First-principles data

reaction Al(CH3)2Cl* → Al(CH3)Cl* + CH3* on Al-terminated θ-CuAl2(001) precovered with 2.2 Me-amd per nm², 1.83 nm² cell, Me-amd: N,N'-dimethylacetamidinate
functional: r²SCAN+rVV10//rev-vdW-DF2
remark: the same calculation in rev-vdW-DF2 missed its lab check on clean surfaces' barriers; the layer has a lower arrangement that the search missed; the barrier may be too high, as the path starts above the reactants' lowest state; counts from the reactant's rearranged layer; the top may be too high, as its layer is in a higher form than the reactant's
transition-state energy relative to the gas-phase reactant: -0.72 eV

interstitial O in amorphous In-Ga oxide (In:Ga = 1:1), at a site where it rests at charge 0 as a peroxide ion, with O bonded to Ga at 1.90 Å, In at 2.18 Å, In at 2.53 Å, and O bonded to In at 2.13 Å, In at 2.43 Å, Fermi level at the conduction band minimum, against ½O2
functional: HSE06 (relaxed in HSE06)
remark: a learned potential made the glass; not checked against measurements, and a related check on crystals missed; one site in one model; a lower form of another sort isn't counted
E_f (q = -1): 0.39 eV